A 2D sheet of PtO₂ (platinic oxide) (+0.8% equibiaxial in-plane strain) was studied in DFT (PBEsol) (remark: without LO-TO splitting), where its highest phonon wavenumber at q = 0 (without LO–TO splitting) equals 571 1/cm.